With HSE06, we obtain for Nb3Ni2AgAl15 (space group Cm) a density of states within about 0.4 eV of the Fermi level of 0.322 states/eV per atom. Calculations on TaTi2 (space group Fd-3m, No. 227) with MACE-MPA-0 (machine-learned potential) yield a formation energy of 0.23 eV/atom. With MS-B86bl, we obtain for TaRuNi4 (space group F-43m, No. 216) a formation energy of -0.20 eV/atom. With r2SCAN+D3(BJ), we obtain for C6H15Cl3CuN2O (space group Pna21, No. 33) (at 1 GPa) a lowest optical phonon at the zone centre (negative if imaginary) of 38.91 cm⁻¹. Experimentally, unstrained Fe (γ (fcc)) has an ordered moment of 0.7 μB (for Fe, precipitates in fcc copper, 1.5-4.6 K, neutron diffraction). Calculations on Fe (iron) (space group Fm-3m, No. 225) (+1.5% uniaxial strain along [111]) with WC (remark: doubtful: differences from other cells or methods may come from unequal k-meshes, smearings or other settings) yield a largest spin moment on one atom of 0.420 μB. With r2SCAN, we obtain for CuAgB2S4 (space group I-4, No. 82) a calculated band gap of 2.16 eV. Calculations on BaCrS2 (space group P4/nmm, No. 129) with PET-OMat-S (machine-learned potential) yield a volume of 24.6 Å³/atom. Calculations on CaAgS2 (space group P4/mmm) with SevenNet-l3i5 (machine-learned potential) yield a lowest optical phonon at the zone centre (negative if imaginary) of 64.89 cm⁻¹. Calculations on Ti3TaC3 (space group Cmcm, No. 63) with HSEsol+SOC yield a calculated band gap of 0.00 eV. With TASK, we obtain for K2CdCl2Br2 (space group I4/mmm, No. 139) (remark: doubtful) a hole mass (harmonic mean over directions) of 1.861 m_e. Calculations on Mg2V2O7 (space group P-1) (+3% biaxial strain in the (001) plane, other dimensions held) with M06-SX yield a calculated band gap of 5.23 eV. With r2SCAN, we obtain for LuInSc2Tl4Se8 (space group C2/m, No. 12) (at 2 GPa) a lattice constant a of 13.75 Å, a lattice constant b of 7.929 Å, a lattice constant c of 8.906 Å, a density of 7.301 g/cm³, a mean distance to the nearest neighbour of 2.861 Å and a shortest distance from Se to its first shell of neighbours of 2.725 Å.